DFT results

We ran r²SCAN+rVV10 on Mg-substituted polar orthorhombic ZrO₂ with Mg on 3.12% of cation sites and 1.56% of the O sites vacant to compensate it ((111) film at -3% biaxial strain, one quasi-random Zr31MgO63 cell) and found that its Bader charge of Mg (average) is 1.76 e, its Bader charge of Zr (average) is 2.68 e and its Bader charge of O (average) is -1.35 e.
We ran r²SCAN+rVV10 on Mg:HfO₂ in the antipolar Pbca phase, 3.12 cation% Mg, with compensating V_O on 1.56% of O sites (clamped to the polar phase's (111) plane at -2% biaxial strain, in its own lowest orientation, one quasi-random Hf31MgO63 cell) and found that its Bader charge of Mg (average) is 1.76 e, its Bader charge of Hf (average) is 2.72 e and its Bader charge of O (average) is -1.37 e.
When Mg-substituted m-phase Hf₀.₅Zr₀.₅O₂ (P21/c) with a Mg cation fraction of 3.12% and a compensating O-vacancy fraction of 1.56% (clamped to the polar phase's (001) plane at -1% biaxial strain, in its own lowest orientation, one quasi-random Zr16Hf15MgO63 cell) is calculated with r²SCAN+rVV10, the Bader charge of Mg (average) is 1.76 e, the Bader charge of Hf (average) is 2.71 e, the Bader charge of Zr (average) is 2.68 e and the Bader charge of O (average) is -1.35 e.
When Mg-substituted polar orthorhombic HfO₂ with Mg on 6.25% of cation sites and 3.12% of the O sites vacant to compensate it (stress-free, one quasi-random Hf30Mg2O62 cell) is calculated with r²SCAN+rVV10, the Bader charge of Mg (average) is 1.77 e, the Bader charge of Hf (average) is 2.73 e and the Bader charge of O (average) is -1.38 e.
When monoclinic (P21/c) HfO2 with Mg on 3.12% of the cation sites and compensating vacancies on 1.56% of the O sites (stress-free, one quasi-random Hf31MgO63 cell) is calculated with r²SCAN+rVV10, the Bader charge of Mg (average) is 1.77 e, the Bader charge of Hf (average) is 2.72 e and the Bader charge of O (average) is -1.37 e.
When magnesium-doped tetragonal Hf₀.₅Zr₀.₅O₂ (space group P42/nmc) with Mg on 6.25% of its cation sites and compensating vacancies on 3.12% of its O sites (clamped to the polar phase's (001) plane at +2% biaxial strain, in its own lowest orientation, one quasi-random Hf15Zr15Mg2O62 cell) is calculated with r²SCAN+rVV10 (remark: the tetragonal cell is distorted, and is tetragonal only on average), the Bader charge of Mg (average) is 1.77 e, the Bader charge of Hf (average) is 2.72 e, the Bader charge of Zr (average) is 2.69 e and the Bader charge of O (average) is -1.37 e.
We ran r²SCAN+rVV10 on non-polar orthorhombic (Pbcn) Hf0.5Zr0.5O2 with Mg on 3.12% of the cation sites and compensating vacancies on 1.56% of the O sites (stress-free, one quasi-random Zr16Hf15MgO63 cell) and found that its Bader charge of Mg (average) is 1.76 e, its Bader charge of Hf (average) is 2.73 e, its Bader charge of Zr (average) is 2.70 e and its Bader charge of O (average) is -1.36 e.